Calculated properties

When the etch step (*Ge)GeCl3 + Cl(g) → *Ge• + GeCl4(g) (Cl• breaking the last Ge-Ge back bond; once the site has reacted with 2 HCl) on Ge(111), with one H on each top Ge atom (1.25 nm² cell) is calculated with r2SCAN+rVV10 (remark: this method missed its lab check on barriers; a barrierless path may exist; semilocal DFT tends to lower or remove radicals' barriers), the forward activation barrier starting from the adsorbed reactant is 0.24 eV.

We ran HSE06-D3(BJ)//r2SCAN+rVV10 on the reaction O-W(NtBu)2(NMe2)* + OH → O-W(NtBu)2(OH)* + NMe2 (ligand's substitution by a radical; following O-H* + W(NtBu)2(NMe2)2 → O-W(NtBu)2(NMe2)* + HNMe2; the grafted W is bonded to one O of the surface) on SiO2(101) surface (α-cristobalite) bearing 4.9 OH/nm² as single silanols (periodic surface cell, 1.63 nm²) (remark: not checked against measurements; depends on whether the radical takes a hydrogen bond; the surface has already gained unpaired spins) and found that its surface reaction barrier from the adsorbed reactant, E_act is 0.41 eV and its energetic span of the reaction path, desorption included (largest rise from any state to a later one) is 0.73 eV.

When the reaction MeOH → OMe* + H* (dissociative adsorption) on clean (10-10) facet of wurtzite-phase ZnO (periodic surface cell, 1.34 nm²) is calculated with RPBE//r2SCAN+rVV10 (remark: r2SCAN+rVV10 missed its lab check on barriers), the surface reaction barrier from the adsorbed reactant, E_act is 0.56 eV, the ΔE‡ measured from the infinitely separated reactants is -0.13 eV and the reverse activation energy is 0.19 eV.

When the reaction H* + H* → H2(g) (recombinative desorption) at the two atoms of the upper terrace's last dimer (Si-H and Ge-H) on H-terminated Si(001)-(2×1) with rebonded SB steps (periodic surface cell, 4.73 nm²) is calculated with rev-vdW-DF2//r2SCAN+rVV10 (remark: r2SCAN+rVV10 missed its lab check on barriers), the activation energy Ea is 1.99 eV and the activation energy of the reverse reaction starting from the adsorbed products is 0.57 eV.

We ran rev-vdW-DF2//r2SCAN+rVV10 on the reaction PH3(g) + CH3* → PH2* + CH4(g) (exchange with a surface group; the molecule's H atom bonds to the surface group's C atom, and the rest of the molecule stays on the surface) at a surface In atom at the trench's edge on otherwise clean InAs(001)-β2(2×4) (a neighbouring As bears H, 2.96 nm² cell) (remark: not checked against measurements) and found that its surface reaction barrier from the adsorbed reactant, E_act is 1.12 eV, its ΔE‡ measured from the infinitely separated reactants is 0.57 eV and its activation energy of the reverse reaction starting from the adsorbed products is 1.28 eV.

When the reaction GeCl4(g) → GeCl3* + Cl* (dissociative adsorption) at the two atoms of the upper terrace's last dimer (bare Si and bare Si) on H-covered Si(001)-(2×1) with rebonded SB step edges, apart from the reacting sites (periodic surface cell, 4.73 nm²) is calculated with r2SCAN+rVV10 (remark: this method missed its lab check on barriers), the surface reaction barrier from the adsorbed reactant, E_act is 0.18 eV, the ΔE‡ measured from the infinitely separated reactants is -0.17 eV, the reverse activation energy is 3.01 eV and the overall energy barrier (largest rise from any state to a later one) is 0.18 eV.

When the ligand transfer F* + SiHCl(CH3)2 → H* + SiFCl(CH3)2, which hands H to a top Ga atom (originally bonded to 5 F) on 5-fold site on the GaF3(01-12) surface (2.01 nm^2 surface supercell) is calculated with ωB97M-V//r2SCAN+rVV10 (remark: r2SCAN+rVV10 missed its lab check on barriers; a lower path may exist), the forward activation barrier starting from the adsorbed reactant is 0.85 eV, the relative energy of the transition state, with the separated reactants as zero is -0.25 eV and the Ea,rev (from the adsorbed products) is 0.75 eV.

When the etch step *Ga + *NH2 + HF(g) + H2O(g) → *Ga-F + H2O(g) + NH3(g) (HF turning NH2 into NH3, with H2O as the proton's relay) on GaN(0001), with NH2 on three in four of the top Ga atoms and NH3 on the rest (1.05 nm² cell) is calculated with RPBE//r2SCAN+rVV10 (remark: not checked against measurements; the polar slab has an unscreened field), the Ea from an intermediate is 1.77 eV, the relative energy of the transition state, with the separated reactants as zero is 1.15 eV and the energy barrier of the back reaction from an intermediate is 0.73 eV.

When the reaction Mg(C5H5)2(g) + H* → MgC5H5* + C5H6(g) (exchange with a surface group; the molecule's C atom bonds to the surface group's H atom, and the rest of the molecule stays on the surface) at a surface N atom on H-covered AlN(000-1) surface (3/4 ML H, 1.00 nm² supercell) is calculated with RPBE//r2SCAN+rVV10 (remark: not checked against measurements; crowded by its periodic images), the activation barrier, largest rise from a minimum to a saddle is 1.44 eV, the ΔE‡ measured from the infinitely separated reactants is 1.63 eV, the activation energy of the reverse reaction starting from the adsorbed products is 1.11 eV and the energetic span of the reaction path, desorption included (largest rise from any state to a later one) is 1.63 eV.

We ran r2SCAN+rVV10 on the ligand transfer F* + SiHCl(CH3)2 → H* + SiFCl(CH3)2, which hands H to a top Hf atom (originally bonded to 5 F and 3 O) on fluorinated (-111) surface of monoclinic HfO2 with 18.3 F atoms per nm² (1.31 nm^2 surface supercell) (remark: this method missed its lab check on barriers; the starting site has a lower form; the surface is metastable, as it has a lower form) and found that its forward activation barrier starting from the adsorbed reactant is 1.13 eV, its relative energy of the transition state, with the separated reactants as zero is 0.48 eV and its Ea,rev (from the adsorbed products) is 0.24 eV.

When the reaction Ta-N-H* + TaCl5 → Ta-N-TaCl4* + HCl (next cycle's ligand exchange; following N-H* + TaCl5 → N-TaCl4* + HCl and then N-TaCl4* + NH3 → N-TaCl3(NH2)* + HCl and then N-TaCl3(NH2)* + NH3 → N-TaCl2(NH2)2* + HCl and then N-TaCl2(NH2)2* + NH3 → N-TaCl(NH2)3* + HCl and then N-TaCl(NH2)3* + NH3 → N-Ta(NH2)4* + HCl; the grafted Ta is bonded to one NH of the surface) on β-Si3N4(0001) surface with 6.0 NH2/nm² and 6.0 NH/nm² (slab area 1.50 nm² per cell) is calculated with HSE06-D3(BJ)//r2SCAN+rVV10 (remark: r2SCAN+rVV10 missed its lab check on barriers; a lower path may exist; the saddle may be that of another motion), the E(TS) − E(adsorbed reactants) is 0.63 eV, the energy of the activated complex with the isolated reactants taken as zero is -1.57 eV, the reverse barrier, transition-state energy minus that of an intermediate is 0.29 eV and the overall barrier for reaction and desorption, taken as the largest uphill energy difference from any earlier to any later state is 1.03 eV.

When the reaction MoCl4* → MoCl3* + Cl* (further dissociation; following MoCl5 → MoCl4* + Cl*; the grafted Mo is bonded to three Rh of the surface) on unpassivated Rh(111) surface (periodic surface cell, 0.99 nm²) is calculated with RPBE//r2SCAN+rVV10 (remark: not checked against measurements; its electronic state is in doubt; r2SCAN+rVV10's magnetism here may be an artefact), the activation energy Ea is 0.25 eV and the reverse activation energy is 0.03 eV.

When the ligand transfer O* + CF4 → O-CF3* + F*, which hands F to a top Sn atom (originally bonded to 5 O) on bare rutile SnO2(110) (1.29 nm² cell) is calculated with r2SCAN+rVV10 (remark: not checked against measurements; sensitive to the slab's thickness), the forward activation barrier starting from the adsorbed reactant is 1.83 eV, the relative energy of the transition state, with the separated reactants as zero is 1.36 eV, the reverse activation energy is 3.42 eV and the overall barrier (largest rise from any state to a later one) is 1.83 eV.

When the reaction SiH2Cl2(g) → SiH2Cl* + Cl* (dissociative adsorption) at the two atoms of one dimer (bare Si and bare Si) on Si(001)-(2×1) with H on the surrounding sites and one subsurface P atom right under the reaction site (periodic surface cell, 2.36 nm²) is calculated with RPBE//r2SCAN+rVV10 (remark: r2SCAN+rVV10 missed its lab check on barriers; a lower path may exist), the surface reaction barrier from the adsorbed reactant, E_act is 0.36 eV.

We ran r2SCAN+rVV10 on the reaction Ga-O + H2O → Ga-OH + H-O of one molecule with one Ga-O bond in amorphous-phase InGaZnO4 (for a representative 1.84 Å bond between the Ga under attack (bound to 4 O) and the leaving-group O (bound to 2 Ga and 1 Zn, at 115° and 122° to the bond)) (remark: barely checked against measurements; a learned potential made the glass; other bonds change too; probably about 0.2 eV too low, to judge by coupled cluster on molecules; the search is unsure in glasses with a metal; includes the molecule's move from another atom, where it may react more easily; the attacked bond doesn't fully break; a higher saddle may lie on the way) and found that its energy barrier relative to the most stable pre-reaction complex at the bond is 1.12 eV.